Relaxed structures from a DFT study of CH2CH adsorbed on Al/Ru-terminated RuAl(110)

They can include metastable forms and reference structures, such as a clean host or a free molecule. Learned potentials proposed many of the starting structures, and made any amorphous part.

A slab (Al32C2H3Ru32), relaxed in rev-vdW-DF2 with the first 32 atoms held:
69
Lattice="10.3674 0 0 -3.4558 9.7744 0 0 0 22.5" pbc="T T F"
Ru 0.864 1.222 6
Al 3.456 1.222 6
Ru 6.048 1.222 6
Al 8.639 1.222 6
Al 0 3.665 6
Ru 2.592 3.665 6
Al 5.184 3.665 6
Ru 7.776 3.665 6
Ru -0.864 6.109 6
Al 1.728 6.109 6
Ru 4.32 6.109 6
Al 6.912 6.109 6
Al -1.728 8.553 6
Ru 0.864 8.553 6
Al 3.456 8.553 6
Ru 6.048 8.553 6
Al 0 0 8.116
Ru 2.592 0 8.116
Al 5.184 0 8.116
Ru 7.776 0 8.116
Ru -0.864 2.444 8.116
Al 1.728 2.444 8.116
Ru 4.32 2.444 8.116
Al 6.912 2.444 8.116
Al -1.728 4.887 8.116
Ru 0.864 4.887 8.116
Al 3.456 4.887 8.116
Ru 6.048 4.887 8.116
Ru -2.592 7.331 8.116
Al 0 7.331 8.116
Ru 2.592 7.331 8.116
Al 5.184 7.331 8.116
Ru 0.86 1.227 10.214
Al 3.451 1.22 10.2
Ru 6.056 1.217 10.214
Al 8.644 1.207 10.197
Al 0.009 3.672 10.227
Ru 2.604 3.665 10.214
Al 5.195 3.667 10.215
Ru 7.786 3.656 10.212
Ru -0.865 6.11 10.21
Al 1.723 6.093 10.178
Ru 4.312 6.116 10.222
Al 6.918 6.095 10.194
Ru 0.875 8.546 10.213
Ru 6.056 8.544 10.214
Al -1.72 8.558 10.216
Al 3.46 8.553 10.26
Ru 2.592 0.031 12.304
Al 5.153 0.028 12.279
Ru 4.277 2.448 12.29
Ru 9.458 2.401 12.292
Al -1.667 4.859 12.342
Ru 6.09 4.901 12.296
Ru 0.917 4.97 12.312
Al 5.205 7.333 12.29
Ru 7.769 7.298 12.289
Al -0.032 7.371 12.349
Al 6.916 9.751 12.339
Ru 7.745 0.011 12.443
Al 1.669 2.483 12.351
Al 6.867 2.453 12.366
Al 3.504 4.885 12.352
Ru 2.563 7.316 12.42
C 3.827 8.161 13.835
H 4.607 7.565 14.366
C 3.576 9.42 14.486
H 2.546 9.721 14.703
H 4.279 9.759 15.258

A slab (Al32C2H3Ru32), relaxed in rev-vdW-DF2 with the first 32 atoms held:
69
Lattice="10.3674 0 0 -3.4558 9.7744 0 0 0 22.5" pbc="T T F"
Ru 0.864 1.222 6
Al 3.456 1.222 6
Ru 6.048 1.222 6
Al 8.639 1.222 6
Al 0 3.665 6
Ru 2.592 3.665 6
Al 5.184 3.665 6
Ru 7.776 3.665 6
Ru -0.864 6.109 6
Al 1.728 6.109 6
Ru 4.32 6.109 6
Al 6.912 6.109 6
Al -1.728 8.553 6
Ru 0.864 8.553 6
Al 3.456 8.553 6
Ru 6.048 8.553 6
Al 0 0 8.116
Ru 2.592 0 8.116
Al 5.184 0 8.116
Ru 7.776 0 8.116
Ru -0.864 2.444 8.116
Al 1.728 2.444 8.116
Ru 4.32 2.444 8.116
Al 6.912 2.444 8.116
Al -1.728 4.887 8.116
Ru 0.864 4.887 8.116
Al 3.456 4.887 8.116
Ru 6.048 4.887 8.116
Ru -2.592 7.331 8.116
Al 0 7.331 8.116
Ru 2.592 7.331 8.116
Al 5.184 7.331 8.116
Ru 0.858 1.223 10.21
Al 3.445 1.227 10.193
Ru 6.046 1.221 10.222
Al 8.633 1.208 10.17
Al 0.005 3.669 10.225
Ru 2.591 3.666 10.21
Al 5.187 3.668 10.22
Ru 7.782 3.657 10.207
Ru -0.863 6.108 10.208
Al 1.73 6.111 10.208
Ru 4.319 6.119 10.226
Al 6.922 6.097 10.194
Ru 6.05 8.548 10.223
Al -1.723 8.555 10.22
Ru 0.877 8.555 10.224
Al 3.464 8.559 10.233
Al 5.138 0.042 12.3
Ru 2.578 0.065 12.297
Ru 9.436 2.347 12.276
Ru 4.249 2.44 12.295
Al -1.649 4.819 12.347
Al 3.532 4.873 12.336
Ru 6.112 4.895 12.298
Ru 0.917 4.966 12.344
Al 5.239 7.299 12.303
Ru 7.798 7.263 12.293
Al -0.034 7.397 12.337
Ru 7.79 0.02 12.424
Al 1.638 2.498 12.354
Al 6.835 2.456 12.353
Al -3.419 9.706 12.359
Ru 2.594 7.34 12.461
H 1.956 6.008 13.459
C 4.047 8.182 13.822
C 2.909 8.994 13.826
H 4.54 7.84 14.74
H 2.433 9.349 14.747

A slab (Al32C2H3Ru32), relaxed in rev-vdW-DF2 with the first 32 atoms held:
69
Lattice="10.3674 0 0 -3.4558 9.7744 0 0 0 22.5" pbc="T T F"
Ru 0.864 1.222 6
Al 3.456 1.222 6
Ru 6.048 1.222 6
Al 8.639 1.222 6
Al 0 3.665 6
Ru 2.592 3.665 6
Al 5.184 3.665 6
Ru 7.776 3.665 6
Ru -0.864 6.109 6
Al 1.728 6.109 6
Ru 4.32 6.109 6
Al 6.912 6.109 6
Al -1.728 8.553 6
Ru 0.864 8.553 6
Al 3.456 8.553 6
Ru 6.048 8.553 6
Al 0 0 8.116
Ru 2.592 0 8.116
Al 5.184 0 8.116
Ru 7.776 0 8.116
Ru -0.864 2.444 8.116
Al 1.728 2.444 8.116
Ru 4.32 2.444 8.116
Al 6.912 2.444 8.116
Al -1.728 4.887 8.116
Ru 0.864 4.887 8.116
Al 3.456 4.887 8.116
Ru 6.048 4.887 8.116
Ru -2.592 7.331 8.116
Al 0 7.331 8.116
Ru 2.592 7.331 8.116
Al 5.184 7.331 8.116
Ru 0.862 1.218 10.213
Al 3.451 1.228 10.213
Ru 6.043 1.225 10.205
Al 8.633 1.211 10.217
Al -0.008 3.652 10.204
Ru 2.579 3.676 10.218
Al 5.184 3.663 10.207
Ru 7.775 3.662 10.211
Ru -0.848 6.099 10.217
Al 1.735 6.116 10.225
Ru 4.317 6.117 10.224
Al 6.921 6.106 10.213
Al -1.73 8.55 10.207
Ru 0.872 8.552 10.22
Al 3.468 8.572 10.19
Ru 6.052 8.55 10.207
Ru 2.551 0.019 12.297
Al 5.131 0.023 12.332
Ru 4.322 2.445 12.3
Al 6.922 2.401 12.346
Ru 9.489 2.427 12.289
Al 3.516 4.861 12.312
Ru 6.079 4.854 12.297
Ru -2.587 7.336 12.302
Al 5.231 7.287 12.329
Al -0.041 7.379 12.311
Al 1.72 2.461 12.361
Al -1.711 4.889 12.358
Ru 0.874 4.903 12.398
Ru 4.269 9.708 12.355
Al 6.866 9.771 12.352
Ru 2.59 7.33 12.469
H 3.658 8.383 13.457
C 1.769 6.154 13.706
C 1.171 5.301 14.634
H 1.777 4.56 15.163
H 0.278 5.629 15.175
